Computed values

With r2SCAN, we obtain for Sr3ZrHfTiO9 [Amm2] (+1.5% (100) biaxial strain) a mean atomic volume of 14 Å^3/atom. With PET-MAD-S 1.6 (machine-learned potential), we obtain for Ge3Sb4 [P6_3/m] an E_f of 0.3 eV per atom.